LiNd3CuHf(SO4)4(TeO3)4 (P1) by r2SCAN+U => formation energy from the elements -2.12 eV atom⁻¹
Cd7Mg24CuO31F (Cm) by r2SCANh => formation energy from the elements -2.44 eV atom⁻¹
LiCaB9 (C2/m) by DFT (r2SCAN) => formation energy from the elements -0.39 eV atom⁻¹
Zr3ThS8 (P-3m1) by r2SCAN+D4 => formation energy from the elements -1.86 eV atom⁻¹
SnPtO4 (Pnma) by r2SCAN+rVV10 => formation energy from the elements -1.27 eV atom⁻¹
NbKSe2 (P-6m2) by r2SCAN+rVV10 => formation energy from the elements -1.19 eV atom⁻¹
NiVTcO7 (P213) by r2SCAN+U+rVV10 => formation energy from the elements -1.65 eV atom⁻¹
KSc2Ti6C8 (Cmmm) by DFT (r2SCAN) => formation energy from the elements -0.61 eV atom⁻¹
HfNa8Ge4Se12 (P2) by DFT (r2SCAN) => formation energy from the elements -1.01 eV atom⁻¹
tungsten bronze BNN (P4bm) by hybrid DFT (HSE06) => formation energy from the elements -2.87 eV atom⁻¹
W2CuLa6O13Cl5 (P-1) by r2SCAN+rVV10 => formation energy from the elements -3.12 eV atom⁻¹
Bi8Ga14TiRuO36 (P2) by r2SCANh => formation energy from the elements -1.84 eV atom⁻¹
Na23Nb8O32 (P1) by DFT (r2SCAN) => formation energy from the elements -2.41 eV atom⁻¹
RhIn15O24 (C2) by hybrid DFT (HSE06) => formation energy from the elements -1.57 eV atom⁻¹
Mg2Sr3Li4Sb2S4 (P-3m1) by r2SCAN+rVV10 => formation energy from the elements -1.51 eV atom⁻¹
CaTa2O6 (calcium metatantalate) (Pbcn) by DFT (r2SCAN) => formation energy from the elements -3.27 eV atom⁻¹
CdCu2GeTe2S2 (C2) by DFT (r2SCAN) => formation energy from the elements -0.35 eV atom⁻¹
AlZn2LiSe4 (I-42m) by DFT (r2SCAN) => formation energy from the elements -1.05 eV atom⁻¹
NaCs2SbBr6 (Fm-3m) by r2SCAN+rVV10 => formation energy from the elements -1.50 eV atom⁻¹
PbSnP4N8 (Cm) by r2SCAN+rVV10 => formation energy from the elements -0.52 eV atom⁻¹
GeSi3As (P-3m1) by r2SCAN+D4 => formation energy from the elements 0.03 eV atom⁻¹
NaPd3AsP5 (Cc) by DFT (r2SCAN) => formation energy from the elements -0.47 eV atom⁻¹
Ti4ScCuO10 (C2/m) by r2SCAN+U => formation energy from the elements -3.10 eV atom⁻¹
NbCaF6 (R-3m) by DFT (r2SCAN) => formation energy from the elements -3.62 eV atom⁻¹